Simulation summary

According to LDA (VWN), AuMg3 (P63/mmc, hexagonal) (lattice fixed to that of AuHg3) has a computed band gap of 0.00 eV.

At the GGA-PBE level, YScPb (I4/mmm) (on the lattice of YScGe) (remark: without LO-TO splitting) shows a highest Γ-point phonon frequency of 253 cm^-1.